Computed values

compound; space group; system; method; remark; activation energy of diffusion at a fixed vacancy concentration [eV]
hexagonal VN; P-6m2; vacancy-assisted Pd migration, on N's site, paired with a vacancy of N; DFT-r2SCAN; "this method missed its lab check; an upper bound"; 2.55
NiAl; Pm-3m; La migration by the vacancy mechanism, on Al's site, paired with a vacancy of Al; RPBE on r²SCAN geometries; the same calculation in r2SCAN missed its lab check; 1.01